First-principles data

| compound | case | functional | remark | result |
|---|---|---|---|---|
| a-HfO₂ (6.7 OH/nm²) | reaction [C3H7O]* + Hf(NMe2)4 → NMe2* + [C3H7O]Hf(NMe2)3 (Hf(NMe2)4 = tetrakis(dimethylamido)hafnium) at a full inhibitor layer of isopropanol (bound by iPrOH + OH* → C3H7O* + H2O; 5.0 per nm²), 1.19 nm² cell | rev-vdW-DF2//r²SCAN+rVV10 | not checked against measurements; one patch of a glass that a learned potential made | reaction energy (from the separated reactants to the adsorbed products) -0.03 eV |
| a-Al₂O₃ (7.2 OH/nm²) | reaction O-H* + InMe3 → O-InMe2* + CH4 (InMe3 = trimethylindium) at a full inhibitor layer of (dimethylamino)trimethylsilane (bound by SiMe3(NMe2) + H* → SiC3H9* + C2H7N; 2.7 per nm²), 1.11 nm² cell | optB88-vdW//r²SCAN+rVV10 | not checked against measurements; from a constrained structure, not a true saddle; one patch of a glass that a learned potential made; the slab has a lower form | transition-state energy (relative to the separated reactants) 0.32 eV; activation barrier (from the adsorbed state) 1.15 eV; shift of the transition-state energy by the inhibitor (inhibited less uninhibited surface, each at its best site) 1.20 eV |
| a-SiO₂ (4.1 OH/nm²) | MoO2Cl2 adsorbed on a full inhibitor layer of (dimethylamino)dimethyl(3,3,3-trifluoropropyl)silane (bound by SiMe2(C2H4CF3)(NMe2) + H* → SiC5H10F3* + C2H7N; 2.1 per nm²), 1.45 nm² cell | transition-state theory on ωB97M-V//r²SCAN+rVV10 | not checked against measurements; one patch of a glass that a learned potential made; the slab has a lower form; with estimated vibrations | log10 of the rate constant of molecular desorption in s⁻¹ (250 °C) 12.6 |
| bare Ru(0001) surface | reaction Ru(EtCp)2 → C14H17Ru* + H* (by C-H scission; Ru(EtCp)2 = bis(ethylcyclopentadienyl)ruthenium) at a full inhibitor layer of (tert-butyl)(dimethylamino)dimethylsilane (bound by SiMe2(tBu)(NMe2) → SiC8H20N* + ½ H2; 1.9 per nm²), less one molecule per cell,, 1.57 nm² cell | rev-vdW-DF2//r²SCAN+rVV10 | not checked against measurements; an unconfirmed saddle; the inhibitors move aside, over an unknown barrier | transition-state energy (relative to the separated reactants) -1.02 eV; activation barrier (from the adsorbed state) 0.38 eV; shift of the transition-state energy by the inhibitor (inhibited less uninhibited surface, each at its best site) 0.81 eV |
| wz-CoO(0001) with 5.7 bridging OH nm⁻², as a model of the native oxide on cobalt | bis(cyclopentadienyl)dimethylhafnium adsorbed, 1.40 nm² cell | transition-state theory on optB88-vdW//r²SCAN+rVV10 | not checked against measurements; this method nearly closes the oxide's gap | Arrhenius activation energy of molecular desorption (250 °C) 0.76 eV; log10 of the rate constant of molecular desorption in s⁻¹ (150 °C) 8.5; log10 of the rate constant of molecular desorption in s⁻¹ (250 °C) 10.2; log10 of the rate constant of molecular desorption in s⁻¹ (350 °C) 11.4; log10 of the rate constant of molecular desorption in s⁻¹ (450 °C) 12.2 |
| bare Cu(111) surface | reaction Ta(NtBu)(NMe2)3 → C10H26N4Ta* + H* (by C-H scission; Ta(NtBu)(NMe2)3 = (tert-butylimido)tris(dimethylamido)tantalum) at a full inhibitor layer of butanethiol (bound by BuSH → C4H9S* + ½ H2; 6.1 per nm²), less one molecule per cell,, 1.48 nm² cell | r²SCAN+rVV10 | not checked against measurements; a product has no bond to the surface, and might desorb; a surface atom is drawn up, over an unknown barrier | reaction energy (from the separated reactants to the adsorbed products) 1.20 eV |
| bare TiN(100) slab | reaction Ru(tmm)(CO)3 → Ru(tmm)(CO)2* + CO* (Ru(tmm)(CO)3 = tricarbonyl(trimethylenemethane)ruthenium) at a full inhibitor layer of diethyl sulfide (bound by Et2S → C2H5S* + C2H5*; 2.2 per nm²), 1.78 nm² cell, gas at 10 Pa | transition-state theory on rev-vdW-DF2//r²SCAN+rVV10 | not checked against measurements; a higher saddle may lie on the way; an unconfirmed saddle; its electronic state is in doubt; other bonds change too; the product can fall back, so it assumes a further step that takes 1 s; with estimated vibrations | log10 of the net rate per site in s⁻¹, ignoring competing reactions (150 °C) -17.6; log10 of the net rate per site in s⁻¹, ignoring competing reactions (250 °C) -15.4; log10 of the net rate per site in s⁻¹, ignoring competing reactions (350 °C) -15.0 |
| bare W(110) surface | reaction MoO2(acac)2 → C10H13MoO6* + H* (by C-H scission; MoO2(acac)2 = bis(acetylacetonato)dioxomolybdenum) at a full inhibitor layer of (dimethylamino)trimethylsilane (bound by SiMe3(NMe2) → SiC5H14N* + ½ H2; 2.0 per nm²), 1.48 nm² cell, gas at 10 Pa | transition-state theory on optB88-vdW//r²SCAN+rVV10 | not checked against measurements; with estimated vibrations | log10 of the rate constant of the reaction from the adsorbed state in s⁻¹ (250 °C) -12.2 |